Computed values

ordered Rb0.5Li0.5HBrCl [C2], uniaxially strained by -1.2% along [010] by WC -> calculated lowest direct bandgap 4.508 eV
C5H2BrI2N [P2_1/c] by DD-PBE0+SOC -> calculated lowest direct bandgap 4.451 eV
NaIBr6 [P-1] by hybrid DFT (HSE06) -> calculated lowest direct bandgap 2.423 eV
C23H25NO4 [P-1], at p = 2 GPa by DFT (r2SCAN) -> calculated lowest direct bandgap 2.062 eV
C18H4F4N4S4 [P-1] by mTASK -> calculated lowest direct bandgap 2.058 eV
C14H8Hg2I4S6 [P-1] by r2SCANh -> calculated lowest direct bandgap 2.707 eV
Cu2ZnSnS4 [I-42m] by r2SCAN+D3(BJ) -> calculated lowest direct bandgap 0.429 eV
BaAsO3 [Fm-3m] by hybrid DFT (HSE06) -> calculated lowest direct bandgap 2.759 eV
K2RuO2F4 [C2/m] by vdW-DF3-opt2 -> calculated lowest direct bandgap 1.232 eV
ordered Cs0.5Rb0.5HCl2 [I422], at p = 1.5 GPa by hybrid DFT (HSE06) -> calculated lowest direct bandgap 6.902 eV, hole effective mass mh* harmonically averaged over directions 1.385 m_e
Mo2S2SeTe, sheet by HSEsol -> calculated lowest direct bandgap 1.785 eV
kyanite (Al2SiO5) [P-1], uniaxially strained by +3% along [010] by hybrid DFT (HSE06) -> calculated lowest direct bandgap 7.605 eV, strain energy Es 7.885 meV/atom, stress along the uniaxial loading direction (positive for tension) 9.355 GPa; vs measured: unstrained Al2SiO5 (kyanite, P-1): band gap = 9.4 eV (300 K, normal-incidence specular reflectance)
rock-salt PbSe [Fm-3m], at p = 2 GPa by B3PW91 -> calculated lowest direct bandgap 1.098 eV; vs measured: PbSe (rocksalt, Fm-3m) at ambient pressure: smallest direct gap = 0.29 eV (300 K, direct)
zinc-blende Si0.5Sn0.5, -0.75% biaxial strain parallel to (111) by evGW0@r2SCAN -> calculated lowest direct bandgap 1.510 eV
Ba3SrTaNbO9 [P3m1], +2% biaxial strain in the (0001) plane by hybrid DFT (HSE06) -> calculated lowest direct bandgap 4.610 eV, strain energy Es 6.721 meV/atom, mean in-plane normal stress in the tension-positive convention 3.688 GPa
GaBN2 [P-6m2] by BEEF-vdW (remark: doubtful: it relaxed to a cell whose proportions differ from the given one's by over 8%) -> calculated lowest direct bandgap 1.828 eV